rVV10 gives Al2Se5 (space group C2/m) an E_form of -0.57 eV atom⁻¹. HSE06 gives AgGaO2 (silver gallate) (space group I-42d, No. 122) an E_form of -1.28 eV atom⁻¹.